Simulation summary

OH-terminated amorphous SiO2 (4.1 OH nm⁻²), reaction O-H* + Hf(MeCp)2Me(OMe) → O-Hf(MeCp)2Me* + MeOH (Hf(MeCp)2Me(OMe) = methoxo(methyl)bis(methylcyclopentadienyl)hafnium) at a full inhibitor layer of (dimethylamino)trimethylsilane (bound by SiMe3(NMe2) + H* → SiC3H9* + C2H7N; 2.8 per nm²), less one molecule per cell,, lateral cell area 1.45 nm², under 10 Pa of gas / transition-state theory on r2SCAN+rVV10 (remark: not checked against measurements; one patch of a glass that a learned potential made; the separated products may be too high; the slab has a lower form; with estimated vibrations) / Arrhenius activation energy of the gaseous product's desorption step, 250 °C 0.60 eV / log10 of the pre-exponential factor for product desorption in s⁻¹ at 250 °C 16.7 / 250 °C desorption rate constant of the gaseous product, as log10(k/s⁻¹) 10.9